Computed values

PET-MAD-S 1.6 (machine-learned potential) gives monoclinic Ga$_2$Tl$_2$S$_2$TeSe [Pm] a lowest Γ-point phonon frequency excluding acoustic modes (imaginary reported as negative) of 34.42 cm^-1.
DFT-PBEsol predicts that rhombohedral Cu$_5$Ag [R32] (remark: without LO-TO splitting) has a maximum zone-center phonon frequency (no LO-TO splitting) of 246 cm^-1.